Calculated properties

Within AM05, InAlAsSb [Pmm2] is found to have a volume of 28.6 Å^3/atom.

Within r²SCAN, RbH2SI [Pmma] is found to have a volume of 33.3 Å^3/atom.